| crystal | space group | system | functional | remark | surface energy [J/m2] |
|---|---|---|---|---|---|
| zirconium nickel germanide ZrNiGe | P63mc | (10-10) surface, 10.6 Å slab | r2SCAN | - | 2.35 |
| niobium vanadium nitride Nb3VN4 | P3m1 | (11-20) surface, 7.8 Å slab | PET-OMAD-S (machine-learned potential) | - | 1.36 |
| Sc-Au-In compound ScAuIn | P-6m2 | (11-20) surface, 11.6 Å slab | HISS | doubtful: it includes the strain energy of another functional's geometry | 1.30 |
| ScMoO2 | R-3m | (10-10) surface, 3.5 Å film | LDA | doubtful: it includes the strain energy of another functional's geometry | 1.83 |
| Pd2Ni3 | R-3m | (10-11) surface, 6.8 Å film | r2SCAN+rVV10 | doubtful: it includes the strain energy of another functional's geometry | 2.20 |
| Mg-In compound Mg7In2 | P-31m | (10-10) surface, 9.5 Å slab | HSE06 | doubtful: it includes the strain energy of another functional's geometry | 0.65 |
| Zn-Ga-Al compound ZnGa4Al5 | P2/m | (110) surface, 4.1 Å slab | PBEsol | - | 0.82 |
| potassium mercury tin selenide K2HgSnSe4 | I-42m | (001) surface, 10.4 Å slab | r2SCAN | - | 0.65 |
| Rb2TeAt6 | I4/m | (101) surface, 13.5 Å film | PET-MAD-S 1.6+D3(BJ) (machine-learned potential) | - | 0.13 |
| V-Cr-Mn compound VCr2Mn | F-43m | (110) surface, 4.0 Å slab | r2SCAN+rVV10 | doubtful: the run may have ended in a false, metastable or unconverged electronic or spin state | 3.40 |
| zeta′-Au5Sn(10-10) surface | - | 5.9 Å slab | r2SCAN | doubtful: it includes the strain energy of another functional's geometry | 0.71 |
| Ni-Au-Zn compound NiAu4Zn3 | P4/mmm | (110) surface, 11.1 Å slab | r2SCAN | - | 0.98 |
| YAsO(100) surface | Imm2 | 7.8 Å slab | SG4 | doubtful: it includes the strain energy of another functional's geometry | 0.86 |
| Mn-Fe-Co-Ni compound Mn3Fe4Co2Ni | Pmmm | (110) surface, 4.0 Å slab | PET-OMat-S (machine-learned potential) | - | 2.24 |
| rubidium lithium aluminum fluoride Rb2LiAlF6 | P-3m1 | (11-20) surface, 8.8 Å slab | SevenNet-l3i5 (machine-learned potential) | - | 0.29 |
| Ir-Au-Zn compound IrAu2Zn5 | I4/mmm | (100) surface, 4.0 Å slab | LDA | doubtful: it includes the strain energy of another functional's geometry | 1.86 |
| La-Ir-Al compound LaIrAl2 | R3m | (11-20) surface, 4.4 Å slab | vdW-DF | doubtful: it includes the strain energy of another functional's geometry | 1.24 |
| rubidium nickel sulfide Rb2NiS2 | Immm | (010) surface, 10.7 Å slab | r2SCAN | - | 0.66 |
| Ba-In-Bi compound Ba3In2Bi4 | C2/m | (010) surface, 9.8 Å slab | optPBE-vdW | doubtful: it includes the strain energy of another functional's geometry | 0.56 |
| W-Mo-Co compound WMo2Co2 | I4mm | (110) surface, 4.4 Å slab | HSE12 | doubtful: it includes the strain energy of another functional's geometry | 2.95 |
| Mg-La-Co compound MgLa2Co2 | C2/m | (100) surface, 8.7 Å slab | HSE06 | doubtful: it includes the strain energy of another functional's geometry | 0.83 |
| Nb-Co-Al compound NbCoAl | Pnma | (100) surface, 6.0 Å slab | PBEsol | - | 2.58 |
| niobium ruthenium germanide NbRuGe | P-6m2 | (11-20) surface, 10.6 Å slab | r2SCAN | - | 2.38 |
| Mg-Y-Zr compound Mg6Y2Zr | P6/mmm | (10-10) surface, 7.7 Å slab | HSE12s | doubtful: it includes the strain energy of another functional's geometry | 0.95 |